AsSbSeTe2 in C2, monoclinic | PBEsol | shortest bond length from Se to its first coordination sphere: 2.423 angstrom | distance from Se to its farthest first-shell neighbor: 2.686 angstrom
Nb2Se3 in P21/m | r²SCAN | shortest bond length from Se to its first coordination sphere: 2.515 angstrom | distance from Se to its farthest first-shell neighbor: 3.034 angstrom
RuSe4 in C2/m, monoclinic | r2SCAN+rVV10 | shortest bond length from Se to its first coordination sphere: 2.423 angstrom | distance from Se to its farthest first-shell neighbor: 2.551 angstrom
Ta2Se3 in P21/m, monoclinic | r²SCAN | shortest bond length from Se to its first coordination sphere: 2.514 angstrom | distance from Se to its farthest first-shell neighbor: 3.074 angstrom
ordered Sn0.5Ge0.5Se in Pm, monoclinic | r2SCAN+rVV10 | shortest bond length from Se to its first coordination sphere: 2.542 angstrom | distance from Se to its farthest first-shell neighbor: 2.786 angstrom
C7H4F2Se in P21/m | HSE06+D3 | shortest bond length from Se to its first coordination sphere: 1.815 angstrom | distance from Se to its farthest first-shell neighbor: 1.815 angstrom
Se3Te2 in Cc, monoclinic | rev-vdW-DF2 | shortest bond length from Se to its first coordination sphere: 2.461 angstrom | distance from Se to its farthest first-shell neighbor: 2.641 angstrom
Na2ScBiSe2S2 in P2/m, monoclinic | HSE06 | shortest bond length from Se to its first coordination sphere: 2.743 angstrom | distance from Se to its farthest first-shell neighbor: 2.975 angstrom